Computed values

the Σ13 (320)[001] symmetric tilt grain boundary in fcc Cu, pulled along its normal at 0 K with the lateral lattice held, 50-site bicrystal 3.6 Å across at its narrowest with boundaries 13 Å apart, 450 eV cutoff, strain counted from the clean bicrystal's length, tension positive
functional: PBEsol
normal stress σ at a strain of 18%: 20.0 GPa